Relaxed structures from a DFT study of an N vacancy near the interface of pseudomorphic Al0.5Ga0.5N on GaN(0001)

They can include metastable forms and reference structures, such as a clean host or a free molecule. Learned potentials proposed many of the starting structures, and made any amorphous part.

A reaction's end (Al40Ga120HN159, charge +2), relaxed in HSE06:
320
Lattice="12.7344 0 0 0 11.0283 0 0 0 25.6158" pbc="T T T"
N 0 1.84 0.732
N 3.18 1.837 0.688
N 6.367 1.84 0.732
N 9.547 1.837 0.686
N 1.588 4.594 0.687
N 4.775 4.596 0.732
N 7.955 4.594 0.686
N 11.143 4.597 0.73
N 3.183 7.354 0.732
N 6.363 7.352 0.686
N 9.551 7.354 0.73
N 12.73 7.352 0.686
N 1.592 10.111 0.732
N 4.771 10.109 0.688
N 7.959 10.111 0.731
N 11.139 10.109 0.686
Ga 4.768 0.917 1.338
Ga 7.962 0.923 1.35
Ga 11.136 0.917 1.336
Ga 0.003 3.68 1.35
Ga 3.176 3.674 1.337
Ga 9.544 3.674 1.336
Ga 1.584 6.431 1.336
Ga 4.779 6.437 1.349
Ga 7.952 6.431 1.335
Ga 11.146 6.437 1.349
Ga 6.36 9.188 1.337
Ga 9.554 9.193 1.349
Ga 12.727 9.188 1.336
Ga 1.595 0.923 1.351
Ga 6.37 3.68 1.35
Ga 3.187 9.194 1.351
N 1.592 0.921 3.31
N 4.771 0.919 3.302
N 7.959 0.921 3.308
N 11.139 0.919 3.299
N 0 3.678 3.307
N 3.179 3.676 3.301
N 6.367 3.678 3.309
N 9.547 3.676 3.298
N 1.588 6.433 3.299
N 4.775 6.435 3.307
N 7.955 6.433 3.298
N 11.143 6.435 3.306
N 3.183 9.192 3.309
N 6.363 9.19 3.3
N 9.551 9.192 3.306
N 12.73 9.19 3.299
Ga 3.183 1.84 3.931
Ga 6.364 1.839 3.927
Ga 9.55 1.84 3.928
Ga 12.731 1.839 3.926
Ga 1.59 4.597 3.929
Ga 4.772 4.596 3.925
Ga 7.959 4.597 3.928
Ga 11.139 4.596 3.925
Ga 3.18 7.352 3.925
Ga 6.367 7.353 3.928
Ga 9.548 7.352 3.925
Ga 12.733 7.353 3.929
Ga 1.588 10.109 3.926
Ga 4.774 10.111 3.93
Ga 7.957 10.109 3.924
Ga 11.141 10.11 3.929
N 3.181 1.839 5.9
N 6.365 1.839 5.897
N 9.55 1.84 5.893
N 12.731 1.839 5.894
N 1.589 4.597 5.894
N 4.773 4.597 5.892
N 7.959 4.597 5.892
N 11.14 4.596 5.891
N 3.181 7.353 5.892
N 6.366 7.353 5.892
N 9.549 7.353 5.89
N 12.732 7.354 5.894
N 1.588 10.11 5.894
N 4.773 10.111 5.899
N 7.958 10.11 5.89
N 11.141 10.11 5.894
Ga 1.586 0.919 6.507
Ga 4.774 0.921 6.513
Ga 7.96 0.918 6.508
Ga 11.139 0.919 6.511
Ga 3.181 3.681 6.51
Ga 6.366 3.681 6.508
Ga 9.55 3.678 6.512
Ga 12.73 3.679 6.511
Ga 1.589 6.435 6.512
Ga 4.774 6.435 6.511
Ga 7.958 6.435 6.512
Ga 11.139 6.434 6.512
Ga 3.179 9.189 6.509
Ga 6.368 9.189 6.509
Ga 9.549 9.189 6.511
Ga 12.731 9.19 6.512
N 1.584 0.918 8.487
N 4.772 0.923 8.496
N 7.961 0.918 8.481
N 11.14 0.919 8.481
N 3.18 3.681 8.483
N 6.366 3.683 8.481
N 9.55 3.678 8.48
N 12.731 3.677 8.485
N 1.588 6.435 8.48
N 4.773 6.435 8.483
N 7.958 6.436 8.479
N 11.14 6.434 8.482
N 3.177 9.189 8.485
N 6.368 9.189 8.477
N 9.549 9.19 8.481
N 12.732 9.191 8.484
Ga 3.171 1.847 9.075
Ga 6.377 1.847 9.076
Ga 9.552 1.842 9.095
Ga 12.724 1.841 9.088
Ga 1.587 4.601 9.097
Ga 4.774 4.6 9.097
Ga 7.963 4.601 9.096
Ga 11.137 4.598 9.102
Ga 3.179 7.348 9.098
Ga 6.369 7.352 9.098
Ga 9.549 7.352 9.102
Ga 12.73 7.351 9.099
Ga 1.586 10.106 9.091
Ga 4.777 10.098 9.081
Ga 7.958 10.106 9.098
Ga 11.138 10.108 9.097
N 3.168 1.844 11.081
N 9.555 1.841 11.066
N 12.725 1.839 11.081
N 6.381 1.851 11.067
N 1.589 4.6 11.067
N 4.77 4.595 11.074
N 7.963 4.6 11.066
N 11.139 4.593 11.074
N 3.178 7.349 11.073
N -0.001 7.354 11.066
N 6.367 7.354 11.067
N 9.548 7.351 11.071
N 1.587 10.111 11.091
N 4.777 10.107 11.059
N 7.954 10.107 11.072
N 11.141 10.11 11.065
Ga 1.568 0.92 11.635
Ga 4.798 0.931 11.56
Ga 7.972 0.915 11.67
Ga 11.131 0.909 11.693
Ga 3.175 3.695 11.69
Ga 6.373 3.694 11.671
Ga 9.549 3.677 11.699
Ga 12.732 3.688 11.688
Ga 1.582 6.436 11.699
Ga 4.778 6.439 11.687
Ga 7.959 6.437 11.698
Ga 11.14 6.434 11.69
Ga 3.187 9.178 11.676
Ga 6.369 9.185 11.696
Ga 9.55 9.186 11.69
Ga 12.717 9.182 11.696
H 3.675 0.278 13.264
N 4.51 0.794 13.603
N 7.999 0.924 13.641
N 0.042 3.674 13.65
N 6.389 3.702 13.643
N 11.127 0.892 13.668
N 3.147 3.692 13.672
N 9.518 3.651 13.675
N 1.553 6.42 13.673
N 7.93 6.417 13.672
N 11.173 6.442 13.651
N 4.803 6.464 13.651
N 3.202 9.22 13.652
N 6.345 9.166 13.676
N 9.581 9.206 13.65
N 12.695 9.172 13.671
Al 9.578 1.839 14.26
Ga 12.73 1.83 14.267
Ga 6.57 1.949 14.334
Al 3.202 1.979 14.344
Al 1.573 4.614 14.268
Ga 4.783 4.631 14.287
Al 7.977 4.617 14.26
Ga 11.141 4.592 14.277
Ga 3.171 7.337 14.28
Al 6.376 7.342 14.264
Al 12.723 7.341 14.264
Ga 9.556 7.351 14.276
Al 4.8 10.001 14.322
Ga 1.561 10.062 14.291
Ga 7.971 10.091 14.285
Al 11.133 10.101 14.264
N 9.514 1.814 16.148
N 7.921 4.569 16.149
N 0.037 1.848 16.211
N 3.141 1.829 16.169
N 6.384 1.849 16.218
N 1.557 4.581 16.155
N 4.799 4.614 16.232
N 11.17 4.607 16.226
N 6.334 7.331 16.155
N 12.699 7.336 16.154
N 3.208 7.372 16.229
N 9.578 7.365 16.229
N 1.619 10.137 16.219
N 4.748 10.082 16.176
N 7.987 10.122 16.232
N 11.107 10.089 16.153
Al 1.585 0.921 16.819
Ga 4.762 0.899 16.824
Al 7.977 0.906 16.819
Ga 11.128 0.905 16.811
Al 0.003 3.683 16.804
Ga 3.165 3.704 16.84
Al 6.367 3.697 16.82
Ga 9.54 3.669 16.812
Ga 1.574 6.434 16.818
Al 4.78 6.445 16.812
Ga 7.951 6.425 16.814
Al 11.145 6.433 16.805
Al 3.186 9.186 16.818
Ga 6.373 9.171 16.832
Al 9.557 9.185 16.809
Ga 12.71 9.18 16.817
N 1.625 0.938 18.693
N 7.989 0.939 18.694
N 0.033 3.692 18.688
N 6.398 3.693 18.695
N 4.807 6.454 18.695
N 11.175 6.451 18.691
N 3.212 9.211 18.695
N 9.583 9.209 18.693
N 4.742 0.902 18.758
N 11.111 0.902 18.756
N 3.15 3.66 18.771
N 9.517 3.656 18.759
N 1.558 6.415 18.763
N 7.925 6.412 18.762
N 6.335 9.17 18.771
N 12.703 9.173 18.76
Ga 0.005 1.844 19.349
Al 3.174 1.835 19.349
Al 9.544 1.836 19.343
Al 1.578 4.593 19.348
Al 7.954 4.591 19.345
Ga 11.149 4.599 19.343
Al 6.361 7.345 19.349
Al 12.725 7.348 19.344
Ga 9.559 7.355 19.346
Al 4.767 10.102 19.348
Al 11.134 10.105 19.343
Ga 6.375 1.843 19.354
Ga 4.784 4.604 19.355
Ga 3.189 7.356 19.351
Ga 1.596 10.114 19.353
Ga 7.969 10.112 19.352
N 3.147 1.817 21.229
N 9.514 1.817 21.226
N 1.554 4.575 21.23
N 7.922 4.574 21.228
N 6.33 7.331 21.231
N 12.697 7.333 21.227
N 4.738 10.09 21.229
N 11.106 10.089 21.227
N 0.029 1.855 21.297
N 6.395 1.855 21.299
N 4.804 4.613 21.301
N 11.171 4.612 21.294
N 3.212 7.37 21.299
N 9.579 7.369 21.296
N 1.62 10.127 21.299
N 7.988 10.127 21.299
Al 1.595 0.923 21.878
Ga 4.763 0.913 21.88
Al 7.964 0.922 21.878
Ga 11.13 0.912 21.876
Al 0.003 3.68 21.877
Ga 3.17 3.671 21.878
Al 6.372 3.68 21.879
Ga 9.539 3.67 21.875
Ga 1.578 6.428 21.877
Al 4.779 6.437 21.879
Ga 7.948 6.426 21.876
Al 11.146 6.436 21.874
Al 3.187 9.194 21.878
Ga 6.355 9.184 21.877
Al 9.556 9.193 21.876
Ga 12.721 9.184 21.877
N 1.625 0.94 23.766
N 4.74 0.9 23.829
N 7.992 0.94 23.766
N 11.107 0.9 23.827
N 0.033 3.696 23.765
N 3.148 3.657 23.828
N 6.4 3.696 23.766
N 9.515 3.657 23.826
N 1.556 6.414 23.828
N 7.923 6.414 23.827
N 4.808 6.454 23.767
N 11.176 6.453 23.764
N 3.217 9.211 23.766
N 6.331 9.171 23.827
N 9.584 9.211 23.765
N 12.699 9.171 23.827
Ga 0.004 1.842 24.398
Al 3.178 1.836 24.408
Ga 6.371 1.842 24.399
Al 9.545 1.836 24.406
Al 1.586 4.593 24.406
Ga 4.779 4.599 24.399
Al 7.954 4.593 24.406
Ga 11.146 4.599 24.397
Ga 3.187 7.356 24.398
Al 6.362 7.35 24.406
Ga 9.555 7.356 24.396
Al 12.728 7.35 24.405
Ga 1.595 10.113 24.398
Al 4.77 10.107 24.407
Ga 7.963 10.113 24.397
Al 11.137 10.107 24.406
